cubic ruthenium aluminide (Pm3̄m), B hopping between interstitial positions, B₂H₆ and H₂ partial pressures of 1 bar each, dilute-solution approximation, compound formation neglected / r²SCAN+rVV10 + harmonic transition-state theory on rescaled r²SCAN geometries and vibrations (remark: not checked against measurements; beyond the dilute limit, so only a formal value) / common logarithm of the permeability coefficient in atoms per metre per second at 400 °C: 12.4 / common logarithm of the permeability coefficient in atoms per metre per second at 800 °C: 18.5
amorphous Al2O3 on amorphous InGaZn4O7, added Si atom (bonded to 4 O at 1.58 to 1.67 Å; 3.4 Å into the amorphous InGaZn4O7 from the interface) at Si on Zn's site with added H (charge +1; 2.6 Å into the amorphous InGaZn4O7 from the interface) in a stack / r²SCAN ΔSCF on HSE06 geometries (remark: atoms' shifts narrowly missed their lab check; one small model of the interface; includes a wider rearrangement of the stack) / EB(Si 2p) with respect to the VBM of a-InGaZn₄O₇, calibrated with a single experimental peak: 101.36 eV
α-alumina (R3̄c), point defect Zn(Al), charge +1, spin 1, about C3 symmetry, nucleus: O with 3 Al at 1.90 to 1.99 Å and 1 Zn at 2.08 Å, with the most spin, mean of 3 alike / DD-PBE0 on HSE06 geometries / Fermi contact hyperfine coupling a_iso of ¹⁷O: -18.6 MHz / axial component of the ¹⁷O hyperfine tensor, (A∥ − A_iso)/2: -32.6 MHz / ¹⁷O CQ: -7.37 MHz / Voronoi atomic spin population ρ: 0.393 electrons
wurtzite ZnO (P63mc), Sc on Zn's site, charge +1 / DFT-PBEsol / Sc self-force constant along the softest principal axis: 17.4 eV/Å² / on-site force constant of Sc along the intermediate principal axis: 20.4 eV/Å² / maximum principal value of the onsite force-constant tensor Φii of the scandium atom: 20.4 eV/Å²
β-silicon nitride, point defect Nᵢ, charge -2, spin 1/2, about C1 symmetry, nucleus: Si with 5 N at 1.77 to 1.86 Å, 1.79 Å from the atom with the most spin / r²SCAN on HSE06 geometries (remark: this charge is never the stable one; the isotropic part lacks core polarization) / ²⁹Si isotropic hyperfine coupling constant: 36.4 MHz / ²⁹Si anisotropic HFCC A_aniso (A∥ = A_iso + 2A_aniso): -3.39 MHz
gas-phase dissociation FeCp(SiH3)(CO) → Fe(SiH3)(CO) + Cp / PBE0-D3(BJ)//ωB97X-D3(BJ) (remark: not checked against measurements) / energy required to break the bond at T = 0 K: 3.05 eV
baddeleyite (zirconia), v(Zr)–Cl(O) complex, lowest-energy configuration for each charge state / DD-r²SCAN (remark: not checked against measurements) / lowest principal elastic dipole moment at charge -1 and EF = Ev (positive sign: defect expands the lattice): -2.6 eV / intermediate principal value of the force dipole tensor (elastic dipole, positive for dilation of the crystal) in the -1 charge state, EF at the valence band top: 3.2 eV / largest principal elastic dipole component, q = -1, Fermi level referenced to and set at the VBM (positive sign for lattice dilation): 7.8 eV
HCOOH* dissociation into HCO* and OH* on Cl-precovered Mo(110) (5.3 Cl/nm²), 1.12 nm² of surface per periodic cell / rev-vdW-DF2 (remark: this method missed its lab check on clean surfaces' barriers; the layer rearranges into a higher form than its reference, and a lower one may exist; any barrier to entering the layer is left out) / transition-state energy relative to the gas-phase reactant: -0.74 eV
tetragonal molybdenum disilicide (I4/mmm), Cu diffusion by exchange with a vacancy, substitutional on the Si site, paired with V_Si / DFT-r2SCAN (remark: this method missed its lab check; may not be converged with the cell's size; a lower, disordered structure isn't counted) / extrinsic diffusion activation energy (fixed vacancy concentration): 1.04 eV
Rh(111) with adsorbed CH₂CHC / r²SCAN+rVV10//rev-vdW-DF2 (remark: the same calculation in rev-vdW-DF2 missed its lab check; the slab's lower magnetic state isn't used) / formation energy ΔEf with respect to gaseous CH₄ and H₂: 2.78 eV
tetragonal tantalum phosphide (I4₁md), freestanding [100]-oriented nanowire, 0.78 nm in diameter,, Ta₅P₅ per period, 10 atoms in total / PBEsol on rescaled r²SCAN geometries (remark: not checked against measurements) / energy ΔE above the bulk crystalline phase (T = 0 K): 1.174 eV atom⁻¹ / excess energy per unit nominal surface area at 0 K: 2.35 J/m²
amorphous phase of In-Ga-Zn-O with 2:1:1 cation stoichiometry, O atom (bonded to 3 In and 1 Zn; 3.94 Å from the defect) at an O vacancy (charge 0; the missing O was bonded to 2 In, 1 Ga and 1 Zn; nearest metals Ga at 1.7 Å, In at 2.0 Å, In at 2.2 Å, Zn at 2.2 Å and Zn at 3.1 Å) / DFT-r2SCAN (remark: such values missed their lab check; a learned potential made the glass; it may ionize in a larger cell) / ¹⁷O quadrupolar coupling constant C_Q: -1.56 MHz / quadrupolar asymmetry: 0.71